Ni4 Sc3 Si2 Sn2 in Immm by DFT-r2SCAN => wavelength at the reflectance minimum 650 nm, reflectivity at the dip 48 %
SrPd2Al3 in Cmcm by DFT-r2SCAN => electron occupation of the 4d subshell per palladium atom 9.3, occupied Pd 4d band centre relative to EF -3.92 eV, electron occupation of the 3p subshell per aluminum atom 2.4, occupied Al 3p band centre relative to EF -2.93 eV